- La2Ir4GaSi3 (P-4m2), neutral Ga-on-Si antisite (5-fold site), 30-atom cell, from the pure elements: HSE06 (remark: doubtful: it includes the strain energy of another functional's geometry) defect formation energy 0.82 eV
- Ga₂PBi (I4̄2d, #122), neutral V_Bi center, 32 atoms per supercell, pure elements as reference: N12 (remark: doubtful: it includes the strain energy of another functional's geometry) defect formation energy 2.21 eV
- La5SnGe2 (Fmmm), neutral Ge vacancy, 32-atom cell, from the pure elements: PBEsol (remark: doubtful: this method may have relaxed the cell to another structure than the given one) defect formation energy 2.81 eV
- Pt₄ScMgSi₂ (Amm2, #38), neutral Pt_Si center (6-fold site), 24 atoms per supercell, pure elements as reference: PET-MAD-S 1.6 (machine-learned potential) defect formation energy 2.06 eV
- Ti5Ru4Ga (P4/mmm), neutral Ru-on-Ga antisite, 40-atom cell, from the pure elements: r2SCAN defect formation energy -0.92 eV
- NbTa₂Hf₃C₆ (P1̄, #2), neutral Oᵢ center, 24 atoms per supercell, pure elements as reference: SevenNet-0 (machine-learned potential) defect formation energy 0.17 eV
- Ga₂Ti₆N (P4/mmm, #123), neutral Ga_Ti center (14-fold site), 36 atoms per supercell, pure elements as reference: PET-OMat-S (machine-learned potential) defect formation energy 2.48 eV
- D019 PtCo₃, neutral V_Pt center, 24-atom supercell, Pt-rich conditions: SevenNet-0 (machine-learned potential) defect formation energy 1.66 eV
- Sn₂Pb₂MgSe₅ (Imm2, #44), neutral V_Se center (next to 4 Pb and 2 Sn), 30 atoms per supercell, pure elements as reference: LDA (remark: doubtful: it includes the strain energy of another functional's geometry) defect formation energy 2.34 eV
- AlAgYCa (F4̄3m, #216), neutral V_Ag center, 32 atoms per supercell, pure elements as reference: r2SCAN+SOC (remark: doubtful: it includes the strain energy of another functional's geometry) defect formation energy 1.15 eV
- NiCo₈Zr₃ (Cm, #8), neutral V_Co center (site 3 of 4), 36 atoms per supercell, pure elements as reference: HSE06 (remark: doubtful: it includes the strain energy of another functional's geometry) defect formation energy 1.53 eV
- Sn₂Ni₃Sc₂ (R3m, #160), neutral V_Sc center (13-fold site), 28 atoms per supercell, pure elements as reference: HSE06 (remark: doubtful: it includes the strain energy of another functional's geometry) defect formation energy 3.69 eV
- CuRhScSi₂ (I4̄m2, #119), neutral Si_Rh center, 25 atoms per supercell, pure elements as reference: SCAN+rVV10 (remark: doubtful: it includes the strain energy of another functional's geometry) defect formation energy 2.08 eV
- Pd₃BaGe (Imma, #74), neutral V_Ge center, 30 atoms per supercell, pure elements as reference: HSE06 (remark: doubtful: it includes the strain energy of another functional's geometry) defect formation energy 2.52 eV
- Al₃InP₄ (R3m, #160), neutral V_Al center (site 1 of 3), 32 atoms per supercell, pure elements as reference: PBEsol defect formation energy 4.70 eV
- Ga₇InN₇As (Pm, #6), neutral V_N center (site 6 of 7), 32 atoms per supercell, pure elements as reference: PBEsol (remark: doubtful: a reported test of magnetic order or of stability may not show what is said of it) defect formation energy 0.16 eV
- Zn₅MgO₆ (P2, #3), neutral V_Zn center (site 2 of 3), 24 atoms per supercell, pure elements as reference: PBEsol (remark: doubtful: it relaxed to a cell whose proportions differ from the given one's by over 8%) defect formation energy 5.61 eV
- MgVCo2 (P4/mmm), neutral Co-on-V antisite, 32-atom cell, from the pure elements: r2SCAN+rVV10 (remark: doubtful: it includes the strain energy of another functional's geometry) defect formation energy 0.77 eV
- Cu₄NiCo₃ (Amm2, #38), neutral V_Co center (next to 4 Co, 6 Cu and 2 Ni), 32 atoms per supercell, pure elements as reference: PBEsol defect formation energy 1.39 eV
- Ga₄ZnMgO₈ (C2/m, #12), neutral Oᵢ center, 28 atoms per supercell, pure elements as reference: SOGGA (remark: doubtful: it includes the strain energy of another functional's geometry) defect formation energy 2.30 eV
- Mg₄SrGe₃ (P4/mmm, #123), neutral V_Ge center (8-fold site), 32 atoms per supercell, pure elements as reference: vdW-DF-cx (remark: doubtful: it includes the strain energy of another functional's geometry) defect formation energy 2.12 eV
- Sn₃ZnMgO₈ (Cm, #8), neutral V_O center (site 3 of 6), 26 atoms per supercell, pure elements as reference: MACE-MPA-0 (machine-learned potential) defect formation energy 4.08 eV
- NiAu4Cu3Sn4 (Pmmm), neutral Sn-on-Cu antisite (site 3 of 3), 24-atom cell, from the pure elements: PET-OMAD-S (machine-learned potential) defect formation energy 1.07 eV
- Ga₅InAs₃Sb₃ (Pmm2, #25), neutral V_Sb center (site 3 of 3), 24 atoms per supercell, pure elements as reference: PBEsol defect formation energy 2.42 eV